First-principles data

transition-state theory on HSE06-D3(BJ)//r2SCAN+rVV10 run on amorphous HfO2 with 6.7×10¹⁴ OH/cm², reaction C6H5S* + H2O → PhSH + OH* at a full inhibitor layer of benzenethiol (bound by PhSH + OH* → C6H5S* + H2O; 4.2 per nm²), 10 Pa gas pressure, 1.19 nm² cell (remark: r2SCAN+rVV10 missed its lab check on layers' densities and losses; a higher saddle may lie on the way; an unconfirmed saddle; one patch of a glass that a learned potential made; the loss may only thin the layer; the top comes before the co-reactant splits; with estimated vibrations) finished: lg(r_net / s⁻¹) per site, competing pathways excluded, T = 150 °C = -2.0, lg(r_net / s⁻¹) per site, competing pathways excluded, T = 250 °C = -1.0, lg(r_net / s⁻¹) per site, competing pathways excluded, T = 350 °C = -0.3, lg(r_net / s⁻¹) per site, competing pathways excluded, T = 450 °C = 0.3
transition-state theory on rev-vdW-DF2//r2SCAN+rVV10 (no better than guessing on published processes) run on bare Mo(110) as against amorphous TiO2 with 4.1 × 10¹⁴ OH/cm², initial uptake of MoO2Br2 with no inhibitor, precursor partial pressure 10 Pa (remark: this method missed its lab check on sticking probabilities; first steps on ideal surfaces, not a film's selectivity; one patch of a glass that a learned potential made; this approach missed its lab check on selectivity; uptake on Mo(110) may be too high; uptake on TiO2 may be too high) finished: log10 of the ratio of the uptake rate on Mo(110) to that on TiO2 at 250 °C = 0.2, log10 of the ratio of the uptake rate on Mo(110) to that on TiO2 at 400 °C = 0.9, log10 of the ratio of the uptake rate on Mo(110) to that on TiO2 at 550 °C = 1.6
HSE06 on r2SCAN geometries run on InN [P63mc], slip by 1/3[2-1-10] on (0001), in the shuffle set (remark: not checked against measurements; the cell has little or no gap) finished: unstable stacking fault energy γ_usf with in-plane relaxation also allowed = 1595 mJ/m²
RPBE//r2SCAN+rVV10 run on CoCl2(10-14) + 1 CoCl2 unit, reaction Co(acac)* + Cl* → CoCl(acac)(g) at the added Co atom (originally bonded to 4 Cl), surface area of 1.49 nm² per cell (remark: not checked against measurements; its electronic state is in doubt) finished: energy cost of releasing the etch product from the surface into the gas phase = 0.24 eV